Calculated properties

Q: What does rev-vdW-DF2 give for Ti-site S in free-standing TiS3 single layer (remark: not checked against measurements)?
A: The formation energy when neutral (from α-S and hcp Ti) is 5.87 eV, the formation energy when neutral (Ti-rich) is 7.25 eV and the formation energy when neutral (S-rich) is 1.71 eV.

Task: estimate the rev-vdW-DF2 result for the dissociation of adsorbed SiCl3CH3 into adsorbed CH3 and SiCl3 on the Si-terminated CoSi2(111) surface (remark: not checked against measurements).
Answer: reaction energy (each species adsorbed separately) -0.58 eV

Q: What does DFT-r2SCAN give for polar o-Hf0.5Zr0.5O2 co-doped on the cation sublattice with Ca (6.25%) and W (6.25%) (σ = 0, one Hf14Zr14Ca2W2O64 SQS supercell, coherent polarization reversal with polar/spacer layer exchange) (remark: the same calculation in r2SCAN+rVV10 missed its lab check; real films switch at far lower fields)?
A: The intrinsic coercive field from the path's steepest slope (forward) is 7.1 MV/cm and the intrinsic coercive field from the path's steepest slope (backward) is 9.5 MV/cm.

Task: estimate the DFT-r2SCAN result for a freestanding nanowire (growth direction [100], diameter 0.81 nm) of RuSi (ruthenium monosilicide) (Pm-3m) (wire stoichiometry Ru6Si6, 12-atom 1D unit cell, axial current, 300 K, resolved by projection on spheres around the atoms) (remark: magnetic here, unlike the bulk, perhaps spuriously; functionals differ widely on its moments; its moments gain little, and may vanish with more k-points).
Answer: share of the ballistic conductance (on the undercoordinated atoms) 89.0 %

Q: What does DFT (LDA) give for polar orthorhombic (Pca21) ZrO2 ((001) film at +1% biaxial strain, single domain, axis 1 the long one and 3 along the polarization as counted from fluorite) (remark: not checked against measurements)?
A: The piezoelectric constant e33 is -2.06 C/m², the piezoelectric constant e31 is -1.64 C/m², the piezoelectric constant e32 is -1.78 C/m², the piezoelectric constant e15 is -0.30 C/m² and the piezoelectric constant e24 is 0.70 C/m².

Q: What does ωB97X-D3(BJ) give for gaseous TiCl3(NMe2)⁺ (doublet, cation of: trichloro(dimethylamido)titanium)?
A: The zero-point energy is 2.321 eV.

Task: estimate the harmonic transition-state theory on rev-vdW-DF2 result for the dissociation of adsorbed CH3CH2CH2CH3 into adsorbed CH3CH2CH2CH2 and H on Pt(111) (remark: this method missed its lab check on barriers).
Answer: log10 of the forward rate constant in s⁻¹ (200 °C) 6.2, log10 of the forward rate constant in s⁻¹ (300 °C) 7.3, log10 of the forward rate constant in s⁻¹ (400 °C) 8.0, log10 of the backward rate constant in s⁻¹ (300 °C, per site at unit coverages) 6.2 and log10 of the reaction probability per collision from the gas (300 °C) -3.5

Q: What does LAK on r2SCAN geometries give for an In atom (neighbours O at 2.15, 2.17, 2.19 and 2.24 Å; H at 1.80 Å; nearest metal Zn at 2.96 Å; 1.8 Å from the defect) at interstitial H (charge -1; as H on metal; nearest metals In at 1.8 Å, Zn at 2.3 Å, Zn at 2.7 Å, Zn at 2.9 Å and Zn at 3.0 Å) in amorphous indium zinc oxide with an atomic In:Zn ratio of 1:1 (remark: such values missed their lab check, which had only other elements; a learned potential made the glass; usually not the lowest form at this charge; includes a lasting rearrangement of the glass)?
A: The quadrupole coupling C_Q of ¹¹⁵In is 225 MHz and the field-gradient asymmetry η is 0.65.

Q: What does r2SCAN+rVV10//rev-vdW-DF2 give for the dissociation of adsorbed SiH2 into adsorbed SiH and H on Mo(321) (remark: not checked against measurements)?
A: The reaction energy (each species adsorbed separately) is -0.58 eV.

Task: estimate the ωB97M-V//ωB97X-D3(BJ) result for RuCl(g) + e⁻ → Ru⁻(g) + Cl(g) (remark: not checked against measurements; unsure, as CCSD(T) disagrees; includes a large, rough spin-orbit shift; an atom's spin-orbit lowering may be too small).
Answer: thermochemical threshold energy at 0 K 3.00 eV

Task: estimate the HSE06 on r2SCAN geometries result for an In atom (neighbours O at 1.98, 2.06, 2.10 and 2.12 Å; nearest metal Ga at 2.95 Å; 2.35 Å from the defect) at an O vacancy (charge +2; the missing O was bonded to 1 In, 1 Ga and 1 Zn; nearest metals Zn at 2.0 Å, In at 2.3 Å, Ga at 2.5 Å, Zn at 3.1 Å and In at 3.3 Å) in InGaZnO4 (amorphous, quench rate = 270 K/ps) (remark: such values missed their lab check, which had only other elements; a learned potential made the glass).
Answer: quadrupole coupling C_Q of ¹¹⁵In -437 MHz and field-gradient asymmetry η 0.47

Task: estimate the r2SCAN ΔSCF on r2SCAN+rVV10 geometries result for a Si atom (bonded to 3 H and Cl) of intact adsorbed SiH3Cl on (2×2)-O/Ru(0001) (0.25 ML, hcp hollow) (areal coverage of 0.99 per square nanometer) (remark: its lab check passed, but had no case like this; at best metastable, as a reacted form is lower).
Answer: core-level Si 2p3/2 binding energy (from the Fermi level, calibrated to one measured line) 101.40 eV